DFT results

| compound | case | functional | remark | energy change from the stoichiometric interface (relative to O2 at 0 K, uncorrected) [eV per O added] |
|---|---|---|---|---|
| orthorhombic (Pca2_1) HfO$_2$(001) ferroelectric capacitor with W(110) electrodes at zero bias | 8 cation planes thick, bcc W strained to fit the film, abrupt single-domain model, polarization counted from cubic fluorite, with 1/2 O added for each outermost cation at its top interface, polarized away from the top interface | LDA on r2SCAN+rVV10 geometries | not checked against measurements; includes any change in the interface's reconstruction | -4.36 |
| a shorted capacitor of polar (Pca21) ZrO2 (001) between W(110) electrodes | 8 cation planes thick, bcc W strained to fit the film, abrupt single-domain model, polarization counted from cubic fluorite, with 1/2 O added for each outermost cation at its top interface, polarized toward the top interface | PBEsol with a finer k-mesh on r2SCAN+rVV10 geometries | not checked against measurements; includes any change in the interface's reconstruction | -4.01 |